B3H11LiN [Cc]
functional: r2SCAN
powder SHG coefficient: 0.20 pm/V
maximum SHG coefficient d for parallel pump and harmonic polarizations: 0.37 pm/V
Miller coefficient: 0.079 pm/V

Al3Ge2O14SbSr3 [P321]
functional: r2SCAN
powder SHG coefficient: 0.79 pm/V
maximum SHG coefficient d for parallel pump and harmonic polarizations: 1.14 pm/V
Miller coefficient: 0.091 pm/V

Be3BrLi4O12P3 sodalite
functional: r2SCAN
powder SHG coefficient: 0.44 pm/V
maximum SHG coefficient d for parallel pump and harmonic polarizations: 0.60 pm/V
refractive index (RI): 1.572
Miller coefficient: 0.137 pm/V

B2Cu2SSe3 [C2]
functional: r2SCAN
powder SHG coefficient: 11.2 pm/V
maximum SHG coefficient d for parallel pump and harmonic polarizations: 15.8 pm/V
Miller coefficient: 0.025 pm/V

BaMgO2 [P3121]
functional: r2SCAN
powder SHG coefficient: 1.74 pm/V
maximum SHG coefficient d for parallel pump and harmonic polarizations: 2.52 pm/V
Miller coefficient: 0.126 pm/V

Cu4S4Zr [I-42m]
functional: r2SCAN
powder SHG coefficient: 57.8 pm/V
maximum SHG coefficient d for parallel pump and harmonic polarizations: 79.0 pm/V
Miller coefficient: 0.161 pm/V

BaAl2GeS6 [P1]
functional: r2SCAN
powder SHG coefficient: 9.17 pm/V
maximum SHG coefficient d for parallel pump and harmonic polarizations: 14.2 pm/V
Miller coefficient: 0.160 pm/V

InS5SbSr2 [Cmc21]
functional: r2SCAN
powder SHG coefficient: 4.83 pm/V
maximum SHG coefficient d for parallel pump and harmonic polarizations: 6.26 pm/V
Miller coefficient: 0.026 pm/V

Ba8O24Ti7Zr [I4mm]
functional: r2SCAN
powder SHG coefficient: 10.3 pm/V
maximum SHG coefficient d for parallel pump and harmonic polarizations: 12.3 pm/V
Miller coefficient: 0.124 pm/V

BaO4Sn3 [P-62c]
functional: r2SCAN
powder SHG coefficient: 1.06 pm/V
maximum SHG coefficient d for parallel pump and harmonic polarizations: 1.54 pm/V
Miller coefficient: 0.012 pm/V

Mo3Na2O16Te3 [C2]
functional: r2SCAN
powder SHG coefficient: 6.34 pm/V
maximum SHG coefficient d for parallel pump and harmonic polarizations: 9.79 pm/V
Miller coefficient: 0.195 pm/V

BaBiNa [P-62m]
functional: r2SCAN
powder SHG coefficient: 32.8 pm/V
maximum SHG coefficient d for parallel pump and harmonic polarizations: 47.5 pm/V
Miller coefficient: 0.053 pm/V

AlBa2O5Sc [Cm]
functional: r2SCAN
powder SHG coefficient: 1.43 pm/V
maximum SHG coefficient d for parallel pump and harmonic polarizations: 2.27 pm/V
Miller coefficient: 0.071 pm/V

Al2AsBi [I-42d]
functional: r2SCAN
powder SHG coefficient: 51.0 pm/V
maximum SHG coefficient d for parallel pump and harmonic polarizations: 69.6 pm/V
Miller coefficient: 0.050 pm/V

Mg3Al14O24 [Cm]
functional: r2SCAN
powder SHG coefficient: 0.08 pm/V
maximum SHG coefficient d for parallel pump and harmonic polarizations: 0.13 pm/V
Miller coefficient: 0.012 pm/V

Ru3Sb2Zr2 [R3m]
functional: r2SCAN
powder SHG coefficient: 90.8 pm/V
maximum SHG coefficient d for parallel pump and harmonic polarizations: 121 pm/V
Miller coefficient: 0.008 pm/V

AgBi2O6Sb [R3]
functional: r2SCAN
powder SHG coefficient: 6.52 pm/V
maximum SHG coefficient d for parallel pump and harmonic polarizations: 9.59 pm/V
Miller coefficient: 0.071 pm/V

KO12P4Tb [P21]
functional: r2SCAN
powder SHG coefficient: 0.20 pm/V
maximum SHG coefficient d for parallel pump and harmonic polarizations: 0.29 pm/V
Miller coefficient: 0.049 pm/V